Computed values

Crystal & Space group & Case & Method & Remark & Result \\
\hline
bare cobalt(0001) & - & reaction Hf(NMe2)4 → Hf(NMe2)3* + NMe2* (Hf(NMe2)4 = tetrakis(dimethylamido)hafnium) at a full inhibitor layer of (dimethylamino)trimethylsilane (bound by SiMe3(NMe2) → SiC5H14N* + ½ H2; 2.0 per nm²), less one molecule per cell,, surface cell area 1.47 nm², p = 10 Pa & transition-state theory on r2SCAN+rVV10 & not checked against measurements; an unconfirmed saddle; the inhibitors move aside, over an unknown barrier; with estimated vibrations & log10 of the prefactor of the reaction from the adsorbed state in s⁻¹ at 250 °C 9.9; decadic logarithm of the rate coefficient in s⁻¹ for reaction out of the adsorbed state at 250 °C 12.8; log10(k$_{rev}$/s⁻¹) at 250 °C 8.8; lg(r$_f$ / s⁻¹) per site, reverse reaction excluded, T = 250 °C 4.1 \\
elementary step Rh(CH$_3$)F$_5$* + H* → RhF$_5$* + CH$_4$* on Rh(111) & - & - & harmonic transition-state theory on r2SCAN+rVV10//rev-vdW-DF2 & the same calculation in rev-vdW-DF2 missed its lab check on barriers; the energy of spin polarization is rev-vdW-DF2's; may be too high, as its change with spin is borrowed; the saddle is only one stage's, and another may be higher; a much lower path may exist; DFT didn't follow the whole path; the slab's lower magnetic state isn't used & log10 k$_{fwd}$ (s⁻¹ per site, unit coverages) at 200 °C 0.5; log10 k$_{fwd}$ (s⁻¹ per site, unit coverages) at 300 °C 2.7; log10 k$_{fwd}$ (s⁻¹ per site, unit coverages) at 400 °C 4.2 \\
the reaction IrF* → Ir* + F* on Al/Ir-terminated IrAl(110) & - & - & harmonic transition-state theory on RPBE//rev-vdW-DF2 & - & log₁₀ of the forward rate constant k$_f$ (s⁻¹) at 200 °C 0.4; log₁₀ of the forward rate constant k$_f$ (s⁻¹) at 300 °C 2.5; log₁₀ of the forward rate constant k$_f$ (s⁻¹) at 400 °C 4.0; log10 of the reverse rate constant in s⁻¹ at 300 °C, per site at unit coverages 4.4 \\
bixbyite In2O3 & Ia-3 & Rh on In's site, in its lowest form at each charge & r2SCAN meta-GGA & the supercell may bias an open shell's anisotropy; not checked against measurements & P$_{min}$ (q = +1, E$_F$ at VBM), lowest principal value of the elastic dipole tensor P$_{ij}$ (P > 0 for expansion) -7.4 eV; intermediate principal double-force moment of the defect (elastic dipole, positive = expansive), charge +1, Fermi level at the top of the valence band -6.3 eV; elastic dipole tensor, max. principal value (q = +1, E$_F$ at VBM, > 0 for expansion) -5.6 eV \\
magnesium substituting for aluminum at the 180-degree domain wall on (21-30) in wurtzite AlN & - & kinked IDB*, kink spacing 2½ cells, migrating by kink motion, charge state -1, one defect per 123 Å² of wall & HSE06 on r2SCAN+rVV10 geometries & not checked against measurements; uncorrected for its images' field, which can attract the wall & defect–wall interaction energy, with attraction counted as positive 0.070 eV; abs(E$_{domain}$ 1 − E$_{domain}$ 2) of the defect 0.000 eV \\
the reaction WF6* + SiH3* → WF5* + SiH3F* on Si-terminated tetragonal WSi2(112) & - & - & optB88-vdW//rev-vdW-DF2 & this method puts whole depositions too far uphill & reaction energy at infinite separation of the adsorbed species -0.02 eV \\
a-SiBCN containing 8 at.% H (Si$_{28}$B$_{24}$N$_{54}$C$_8$H$_{10}$ cell) & - & reaction Si-N + H2 → Si-H + H-N of one molecule with one Si-N bond, one site chosen for a low TS energy: bond length 1.86 Å, Si under attack bound to 3 N and 1 C, departing N bound to 3 Si at 107° and 119° from the bond & transition-state theory on r2SCAN+rVV10 & not checked against measurements; the glass is a bond-switching model; no tunnelling or back reaction & log10 of the pre-exponential factor in s⁻¹ at 25 °C, including the zero-point contribution 12.5; log10 of the pre-exponential factor in s⁻¹ at 400 °C, including the zero-point contribution 12.0; log10 of the pre-exponential factor in s⁻¹ at 900 °C, including the zero-point contribution 11.7 \\
cubic boron arsenide & F-43m, cubic & As-site Se, in the q = +1 charge state & r2SCAN meta-GGA & - & Se self-force constant (same in all directions) 15.9 eV/Å² \\
wurtzite Al0.75Sc0.25N with Ga on 8.33% of the cation sites & - & (0001) film at +1% biaxial strain, one quasi-random Al32Sc12Ga4N48 cell & DFT (PBEsol) & the same calculation in r2SCAN+rVV10 missed its lab check & high-frequency dielectric constant perpendicular to the c axis 5.32; ion-clamped dielectric constant parallel to c 5.61 \\
In-Ga-Zn oxide (amorphous, 1:3:6 metal atomic ratio) & - & O atom (bonded to 1 Ga and 2 Zn; 3.15 Å from the defect) at an O vacancy (charge +2; the missing O was bonded to 2 Ga and 2 Zn; nearest metals Zn at 2.4 Å, Ga at 2.4 Å, Zn at 2.5 Å, Ga at 3.0 Å and Zn at 3.1 Å) & HSE06 on r2SCAN geometries & such values missed their lab check; a learned potential made the glass & ¹⁷O quadrupole coupling C_Q (eQV_zz/h) 6.21 MHz \\
amorphous InGaO_x (In/Ga = 1/1) & - & Ga atom (bonded to 4 O; 3.00 Å from the defect) at an O vacancy holding two H (charge 0; as two H on metals; the missing O was bonded to 1 In and 2 Ga; nearest metals Ga at 1.8 Å, In at 2.1 Å, Ga at 2.9 Å, Ga at 3.0 Å and Ga at 3.3 Å) & r2SCAN meta-GGA & not checked against measurements; a learned potential made the glass; includes a lasting rearrangement of the glass; with the core hole its sign may differ & initial-state Ga 1s core-level shift (CLS) from the mean Ga binding energy in the defect-free film -0.15 eV; Ga 1s binding energy shift in the initial-state approximation, relative to the same atom without the defect -0.05 eV \\
amorphous WO$_3$ with 4.1 OH/nm² (model of the native oxide on W) & - & reaction C4H9S* + H2 → BuSH + H* at a full inhibitor layer of butanethiol (bound by BuSH + OH* → C4H9S* + H2O; 4.1 per nm²), simulation cell cross-section 1.46 nm² & r2SCAN+rVV10 & one patch of a glass that a learned potential made & H–W bond length of the newly formed bond in the product 1.73 Å \\
non-crystalline InGaZnO$_4$ & - & Ga atom (bonded to 4 O at 1.82 to 1.86 Å), pristine, quenched model 3 & r2SCAN meta-GGA & such values missed their lab check; a learned potential made the glass; the sign means little, as η is near 1 & ⁷¹Ga quadrupolar coupling constant C_Q -13.6 MHz; asymmetry parameter of the nuclear quadrupole interaction 0.91 \\
amorphous Si3N4 with 4.3 NH2 and 4.3 NH per nm² & - & reaction [C6H4N3]* + Hf(NMe2)4 → NMe2* + [C6H4N3]Hf(NMe2)3 (Hf(NMe2)4 = tetrakis(dimethylamido)hafnium) at a full inhibitor layer of benzotriazole (bound by benzotriazole + NH2* → C6H4N3* + NH3; 3.4 per nm²), less one molecule per cell,, 1.16 nm² cell, gas at 10 Pa & transition-state theory on r2SCAN+rVV10 & not checked against measurements; from a constrained structure, not a true saddle; its edge-sharing tetrahedra may be unusually reactive; one patch of a glass that a learned potential made; the slab has a lower form; the top may be a constrained point on the way into the layer; with estimated vibrations & log₁₀ of the net reaction rate per surface site (s⁻¹) at 150 °C, side reactions ignored -16.4; log₁₀ of the net reaction rate per surface site (s⁻¹) at 250 °C, side reactions ignored -14.6; log₁₀ of the net reaction rate per surface site (s⁻¹) at 350 °C, side reactions ignored -13.3 \\
gas-phase ion-pair formation e⁻ + GeMe3(NEt2) → GeMe2(NEt2)⁺ + CH3⁻ + e⁻ & - & - & r2SCAN-D4//ωB97X-D3(BJ) & not checked against measurements & 0 K thermochemical threshold energy 8.74 eV \\
amorphous In-Ga-Zn oxide (In:Ga:Zn = 2:1:1) & - & O atom (bonded to 2 In and 2 Zn at 1.96 to 2.22 Å), defect-free, quenched sample 3 & HSE06 on r2SCAN geometries & such values missed their lab check; a learned potential made the glass & ¹⁷O quadrupole coupling C_Q (eQV_zz/h) 2.21 MHz \\
elementary step CHCHCHCCH* → CHCHCCH* + CH* over the Si termination of hexagonal MoSi$_2$(10-11) & - & - & harmonic transition-state theory on r2SCAN+rVV10//rev-vdW-DF2 & the same calculation in rev-vdW-DF2 missed its lab check on barriers & log₁₀ of the forward rate constant k$_f$ (s⁻¹) at 200 °C -1.1; log₁₀ of the forward rate constant k$_f$ (s⁻¹) at 300 °C 1.4; log₁₀ of the forward rate constant k$_f$ (s⁻¹) at 400 °C 3.2; log10 of the reverse rate constant in s⁻¹ at 300 °C, per site at unit coverages -2.4 \\
reaction Al(iPr-amd)I2* → AlI2* + iPr-amd* on Al-terminated θ-CuAl2(001) & - & iPr-amd: N,N'-diisopropylacetamidinate & harmonic transition-state theory on rev-vdW-DF2 & this method missed its lab check on barriers; the saddle has no imaginary mode on a rigid slab; the surface itself rearranges; further bonds break past the saddle & log₁₀ of the forward rate constant k$_f$ (s⁻¹) at 200 °C 0.8; log₁₀ of the forward rate constant k$_f$ (s⁻¹) at 300 °C 3.0; log₁₀ of the forward rate constant k$_f$ (s⁻¹) at 400 °C 4.6; log10 of the reverse rate constant in s⁻¹ at 300 °C, per site at unit coverages -2.1; log10 of the reactive sticking coefficient at 300 °C -6.6 \\
interstitial O in amorphous Ga2O3 & - & at a site where it rests at charge 0 as a peroxide ion, with O bonded to Ga at 1.95 Å, Ga at 2.01 Å, and O bonded to Ga at 2.02 Å, Ga at 2.13 Å & r2SCAN meta-GGA & a learned potential made the glass; not checked against measurements, and a related check on crystals missed; a single hole may be bound too weakly; one site in one model & E$_{CBM}$ - E(−/0) 0.83 eV; E$_{CBM}$ - E(2−/−) 1.66 eV; E(−/0) - E$_{VBM}$ 1.46 eV; E(2−/−) - E$_{VBM}$ 0.63 eV \\
vacancy-compensated Co-doped Pca2₁ ZrO$_2$, Co on 3.12% of cation sites and vacancies on 1.56% of O sites & - & stress-free, single Zr$_{31}$CoO$_{63}$ special quasirandom structure, collective polarization reversal through the nonpolar tetragonal intermediate & r2SCAN meta-GGA & not checked against measurements & ferroelectric switching barrier 30.7 meV per formula unit; energy of the switched state relative to the initial state, with the dopant sites unchanged 8.6 meV per formula unit; half the switched polarization along c 47.3 μC/cm2 \\
gaseous Ni(CO)2(PF3)⁺ & - & doublet, cation of: dicarbonyl(trifluorophosphine)nickel & ωB97X-D3(BJ) & - & distance from central Ni to ligand C 1.951 Å; Ni–P interatomic distance 2.265 Å; C–Ni–C valence angle 156 deg; C-Ni-P bond angle 102 deg \\
gaseous SiCl3(OAc) & - & name: (acetato)trichlorosilane & binary-encounter-Bethe (BEB) theory on Hartree-Fock orbitals with an ωB97M-V threshold & not checked against measurements & total electron-impact ionization cross section Q$_{ion}$(12 eV) 0.136 Å²; total electron-impact ionization cross section Q$_{ion}$(15 eV) 1.19 Å²; total electron-impact ionization cross section Q$_{ion}$(20 eV) 4.78 Å²; total electron-impact ionization cross section Q$_{ion}$(30 eV) 10.6 Å²; total electron-impact ionization cross section Q$_{ion}$(50 eV) 15.9 Å²; total electron-impact ionization cross section Q$_{ion}$(70 eV) 17.3 Å² \\
Ta & Im-3m & free-standing 0.65 nm diameter [100] nanowire, 6 atoms per repeat & PBEsol on rescaled r2SCAN geometries & - & density of states at the Fermi level 1.33 states/(eV atom) \\
hydroxylated monoclinic ZrO$_2$(-111) surface (4.5 bridging OH/nm²) & - & C atom (bonded to O and Mo; one of 6 alike) of intact adsorbed Mo(CO)6, 0.75 nm⁻² coverage & r2SCAN ΔSCF on r2SCAN+rVV10 geometries & not checked against measurements; less sure, as electrons probably drifted into a level that the hole pulls down & core-level C 1s binding-energy shift (relative to C bonded to O and Mo in gaseous hexacarbonylmolybdenum) -0.61 eV; final-state (screening) part of the C 1s shift (relative to C bonded to O and Mo in gaseous hexacarbonylmolybdenum) -0.91 eV \\